Calculated properties

Within r2SCAN meta-GGA, an O atom (bonded to 2 In and 1 Zn; 3.81 Å from the defect) at interstitial H (charge +1; as a hydroxyl; nearest metals In at 2.4 Å, In at 2.6 Å, Zn at 2.8 Å, Zn at 2.8 Å and Ga at 2.8 Å) in a-InGaZnO4 (cooling rate 270 K/ps) (remark: such values missed their lab check; a learned potential made the glass) is found to have a quadrupole coupling C_Q of ¹⁷O of 5.62 MHz and a field-gradient asymmetry η of 0.64.